Calculated properties

GW (G0W0 from r²SCAN) gives a sheet of Ca2In2S5 (two layers, turned 180°, S over S) a theoretical energy gap of 2.42 eV.
r²SCAN gives BiMnNi6 (space group R-3m, #166) (superlattice period 2 + 2) a theoretical energy gap of 0.00 eV.
HSE06 gives PbCdAsP (space group P-4, #81) (superlattice period 2 + 2) a theoretical energy gap of 0.00 eV.
OFR2 gives SnNiLaGe (space group Cmcm, #63) a theoretical energy gap of 0.00 eV.
r²SCAN predicts that Ga3CdCa (space group I-4m2, #119) has a theoretical energy gap of 0.00 eV.
r²SCAN gives Zn6CuGaTi4 (space group P2/c, #13) (superlattice period 2 + 2) a theoretical energy gap of 0.00 eV.
MS0 predicts that beta-cristobalite silicon dioxide (space group I-42d, #122) has a theoretical energy gap of 6.37 eV. Experiment gives SiO2 (quartz, P3121) a band gap of 9.0 eV (approximate).
PBEsol gives CoPd2InSb (space group P-6m2) a theoretical energy gap of 0.00 eV.
HSE06 gives IrRuLaAsSi (space group P4mm, #99) (superlattice period 1 + 1) a theoretical energy gap of 0.00 eV.
PBEsol+D3(BJ) predicts that Zn2Mg2SSe3 (space group Cm, #8) has a theoretical energy gap of 1.69 eV.
DD-PBE0 gives SnSe2 (tin(IV) selenide) (space group I-42d, #122) a theoretical energy gap of 2.14 eV. Experiment gives SnSe2 (P-3m1) a band gap of 1.02 eV.
BEEF-vdW gives HfY3O (space group Pm-3m, #221) a theoretical energy gap of 0.00 eV.
HSEsol gives Al2Ni (space group Fm-3m, #225) a theoretical energy gap of 0.00 eV.
MVS gives SnGeSe4 (space group P222_1, #17) (superlattice period 2 + 2) a theoretical energy gap of 2.56 eV.
PBEsol gives Al2PtPdY4 (space group Pmm2, #25) (superlattice period 2 + 2) a theoretical energy gap of 0.00 eV.
r²SCAN predicts that PtIrFeCr (space group Pmm2, #25) (superlattice period 1 + 1) (remark: not the ground state) has a theoretical energy gap of 0.00 eV.